DFT results

Formula	Space group	System	Functional	Result
Cs2PbTe2	Ibam	biaxial ε∥ = -2.4%, (001) plane	evGW@r²SCAN	calculated Eg 2.81 eV
Fe5GaAl2	I4/mmm	-	PBEsol	a-axis length 5.638 Å; c-axis lattice parameter 5.642 Å; ρ 7.462 g/cm³; average nearest-neighbor distance 2.442 Å